Calculated properties

a single Pd adatom at a close-packed step of Ta(110); transition-state theory on RPBE with PBEsol's prefactor (remark: the same calculation in r2SCAN+rVV10 missed its lab check on barriers); hop frequency per pathway on the terrace at 25 °C 5300 s⁻¹; hop frequency per pathway on the terrace at 100 °C 270000 s⁻¹; hop frequency per pathway on the terrace at 250 °C 2.3e+07 s⁻¹; hop frequency per pathway on the terrace at 400 °C 2.7e+08 s⁻¹
single W adatom at a triangular-microfacet step edge (B step) on the (0001) face of Os; transition-state theory on r²SCAN+rVV10 (remark: this method missed its lab check on barriers); hop frequency per pathway on the terrace at 25 °C 0.33 s⁻¹; hop frequency per pathway on the terrace at 100 °C 130 s⁻¹; hop frequency per pathway on the terrace at 250 °C 120000 s⁻¹; hop frequency per pathway on the terrace at 400 °C 5e+06 s⁻¹
single Ta adatom at a close-packed step of Rh(100); transition-state theory on r²SCAN+rVV10 with PBEsol's prefactor (remark: this method missed its lab check on barriers; the program warned about an electronic state; the slab's magnetism may be an artefact); hop frequency per pathway on the terrace at 25 °C 2.5e-12 s⁻¹; hop frequency per pathway on the terrace at 100 °C 1.6e-07 s⁻¹; hop frequency per pathway on the terrace at 250 °C 0.048 s⁻¹; hop frequency per pathway on the terrace at 400 °C 52 s⁻¹
single Zn adatom at a triangular-microfacet step edge (B step) on the (0001) face of Ru; transition-state theory on PBEsol (remark: the same calculation in r2SCAN+rVV10 missed its lab check on barriers); hop frequency per pathway on the terrace at 25 °C 3.1e+10 s⁻¹; hop frequency per pathway on the terrace at 100 °C 7e+10 s⁻¹